Compound	Symmetry	System	Method	Remark	Unrelaxed cleavage energy (total for both faces) [J/m^2]	Ideal cleavage strength (rigid separation, estimated at the opening where the r2SCAN stress peaks) [GPa]
orthorhombic PdSi	Pnma	cleavage along the (100) plane, MnP prototype, lattice parameters b < a < c, cut across a 0.83 Å interplanar gap, each side ending in Si	r2SCAN+rVV10 on r2SCAN geometries	not checked against measurements	4.13	26.8